Calculated properties

With r2SCAN+rVV10 with HSE06 band edges, we obtain for interstitial hydrogen (H_i) in rhombohedral Bi2Te3 (optimal growth conditions for doping, H at -0.71 eV on a chemical-potential scale where the pure element is 0) (remark: a lower state may be missing; not converged with the cell's size; not checked against measurements) a defect formation energy at the valence band maximum (q = 0) of 1.96 eV.

With HSE, we obtain for interstitial H in monoclinic ZrO2 (space group P21/c) (net spin 0 μB at charge +1 and 1 μB at charge 0) (remark: one charge is never the lowest (negative U); such values missed their lab check) a relaxation energy in charge state +1, from the equilibrium geometry of charge state 0 of 0.87 eV, a SHR in charge state +1, from the geometry of charge state 0 of 17, an accepting-mode phonon energy ħΩ for charge state +1, along the +1/0 configuration coordinate of 43 meV and an accepting-mode phonon energy ħΩ for charge state 0, along the +1/0 configuration coordinate of 38 meV.

With RPBE//rev-vdW-DF2, we obtain for the reaction (Cp)* → cyclo[CCHCHCHCH]* + H* on Si-terminated PtSi(011) (axes b < a < c) (remark: no saddle, as the path falls straight to the products) an energy barrier of the proposed pathway from the adsorbed reactant of 1.22 eV.

Calculations on thermal ALD of Mo on Mo(110) from Mo(PhEt)2, then O2, then NH3 (doses: 10 Pa for 2 s then 100 Pa for 10 s then 100 Pa for 10 s, with 5 s purges, PhEt: ethylbenzene) with a mean-field microkinetic model on optB88-vdW//rev-vdW-DF2 (worse than guessing on published processes) (remark: this model missed its lab check; the model has no sink for the precursor's carbon, so any that stays limits growth; saturation is unsure, as dense layers rebuild the surface) yield a minimum temperature of the ALD window, scanned from 50 to 400 °C of 400 °C.

Calculations on a C atom (in CH3; bonded to 3 H, and to Al of the surface) of reacted InMe3 (split into C2H6In (on O) and CH3 (on Al)) on a-Al2O3 (7.2 OH/nm²) (coverage 0.90 × 10¹⁴ cm⁻²) with r2SCAN ΔSCF on r2SCAN+rVV10 geometries (remark: not checked against measurements; one small patch, and a learned potential made the glass; the surface is metastable, as it has a lower form; other products may be lower) yield a C 1s core-level shift relative to C bonded to 3 H and In in gas-phase InMe3 of -1.50 eV, an initial-state part of the C 1s shift (relative to C bonded to 3 H and In in gaseous InMe3) of -1.01 eV and a final-state (screening) part of the C 1s shift (relative to C bonded to 3 H and In in gaseous InMe3) of -0.49 eV.

With rev-vdW-DF2, we obtain for the band of the O-H stretch of hydrogen-bonded OH bonded to Si (the lower in wavenumber of 2 such; one mode per cell) at the reacting site after the step O-H* + SiPh(OMe)3 → O-SiPh(OMe)2* + MeOH on α-cristobalite SiO2(101) surface with 4.9 single silanol groups per nm² (computational cell 1.6 nm² in area) (remark: the product may have lower forms) an average length of the stretching bonds of 0.996 Å.

With ωB97M-V/SMD//B3LYP-D4, we obtain for the breaking of the Si–N bond by two molecules of aqueous HF in a Si(NH2)3-NH2 cluster representing silicon nitride (3 extra explicit H2O, [preassociated etchant] = 1 M, associative mechanism) (remark: this method missed its lab check; the change with temperature is unreliable; ωB97M-V's Si-N barriers are far below those from measured etch rates) a ΔG‡ at 80 °C (maximum rise in G from the reactants or any prior minimum) of 39.3 kJ/mol and a per-bond log10 TST rate (rate in s⁻¹) for 1 M preassociated etchant at T = 80 °C of 7.1.

Calculations on an isolated pair of neutral Co and Ag atoms (lowest electronic state found, head-on collision, by centre-of-mass energy) with scalar-relativistic MP2 (remark: not checked against measurements; less sure, as one determinant describes the pair poorly) yield a distance of closest approach r0 at E = 30 eV of 1.325 Å and a distance of closest approach r0 at E = 100 eV of 1.059 Å.

With r²SCAN, we obtain for Te replacing Ru at the coherent twin interface with (111) twin plane in Ru (space group Fm-3m) (remark: not checked against measurements; the reference site may not be converged) a segregation energy at the site closest to the fault plane (negative = bound) of 0.457 eV and a ΔE_seg (most favorable site near the fault, negative = segregation favored) of 0.009 eV.

With r²SCAN, we obtain for an O atom (bonded to 1 In, 1 Ga and 1 Zn; 3.44 Å from the defect) at interstitial H (charge -1; as a hydroxyl; nearest metals Ga at 2.4 Å, In at 2.5 Å, In at 2.8 Å, In at 3.2 Å and Zn at 3.3 Å) in melt-quenched amorphous InGaZnO4 (quench rate 3 K/ps) (remark: such values missed their lab check; a learned potential made the glass; it may ionize in a larger cell; metals trap two of the electrons, and in HSE06 such forms are almost never as stable as charge +1; includes a lasting rearrangement of the glass; the sign means little, as η is near 1) a C_Q (e²qQ/h) of ¹⁷O of 4.79 MHz and a quadrupole asymmetry parameter η of 0.94.

Calculations on substitutional tantalum on the gallium site (Ta_Ga) in zinc-blende GaSb (space group F-43m) (using elemental reference phases for the atomic chemical potentials) with r2SCAN+rVV10 with HSE06 band edges (remark: an unsure finite-size correction; not checked against measurements) yield a defect formation enthalpy with the Fermi energy at midgap of 2.77 eV and a favored charge state for the Fermi level at the gap center of 0.00 e.

Calculations on the band of the antisymmetric C-H stretch of CH3 bonded to C (6 modes per cell) at the reacting site after the step Si-H* + Hf(NEtMe)4 → Si-Hf(NEtMe)3* + HNEtMe on Si(111), with one H on each top Si atom (1.2 nm² cell) with r2SCAN+rVV10 (remark: the product may have lower forms) yield an average length of the stretching bonds of 1.094 Å and a Cartesian force constant of the bonded pair projected onto the bond axis of 29.7 eV/Å².